Simulation summary

elementary step CH₃C* + O* → CH₂C* + OH* on Mo(111) / harmonic transition-state theory on rev-vdW-DF2 (remark: this method missed its lab check on barriers) / lg(k_f/s⁻¹) at 200 °C, site-normalised, unit coverages: 3.8 / lg(k_f/s⁻¹) at 300 °C, site-normalised, unit coverages: 5.3 / lg(k_f/s⁻¹) at 400 °C, site-normalised, unit coverages: 6.4 / log₁₀(k_−1/s⁻¹), reverse step, per site with θ = 1 for each reacting adsorbate, T = 300 °C: 7.9
reaction step from RuCl₂(CO)₃* and BH₂* to RuCl(CO)₃* and BH₂Cl* on the Ru(0001) facet / harmonic transition-state theory on rev-vdW-DF2 (remark: this method missed its lab check on barriers; only an estimate, as no saddle converged) / lg(k_f/s⁻¹) at 200 °C, site-normalised, unit coverages: 7.0 / lg(k_f/s⁻¹) at 300 °C, site-normalised, unit coverages: 7.9 / lg(k_f/s⁻¹) at 400 °C, site-normalised, unit coverages: 8.5 / log₁₀(k_−1/s⁻¹), reverse step, per site with θ = 1 for each reacting adsorbate, T = 300 °C: 5.8